Computed values

At the DFT-PBEsol level, TiRuTe (F-43m) shows a calculated density of 8.24 g cm⁻³.